We ran r²SCAN on H₆IrKRb₂ (Fm3̄m) and found that its cohesive energy with SOC is 2.73 eV/atom.
When AlFe₂GaMn₂W₂ (P4̄m2) is calculated with r²SCAN, the density of states at the Fermi energy is 0.29 per eV per atom.
We ran r²SCAN on C₂PSe₃Y₆ (C2/m) and found that its C44 is 86.9 GPa, its C55 is 64.7 GPa, its C66 is 57.4 GPa, its C15 is 12.0 GPa, its C25 is -5.5 GPa and its C35 is -3.6 GPa.
When AlIr₃Sc₂ (P6₃/mmc) is calculated with r²SCAN, the Re ε_r at 633 nm wavelength is -0.19 and the imaginary permittivity ε″ at 633 nm is 19.
When Ag3PdBr7 (Cm) is calculated with r2SCAN+rVV10, the average electron effective mass is 0.73 m₀.
When O₆SbScZn₂ (R3) is calculated with HSE06, the theoretical smallest direct band-gap energy E_g,dir is 4.53 eV, the theoretical fundamental gap including spin–orbit effects is 4.52 eV and the theoretical spin-orbit-corrected direct band-gap energy is 4.53 eV.
We ran r²SCAN on Mn₅Si₃ (I4/mcm) and found that its nearest-neighbour spacing d(Mn–Mn) is 2.39 Å, its closest Mn–Si contact distance is 2.39 Å and its nearest-neighbour spacing d(Si–Si) is 2.39 Å.
We ran r²SCAN on Ga₄GeSr₂Zn₃ (P4̄m2) and found that its CIE L* is 80, its CIE 1976 a* coordinate is 2, its b* coordinate in CIELAB colour space is 0.00 and its C* value in CIELAB color space is 2.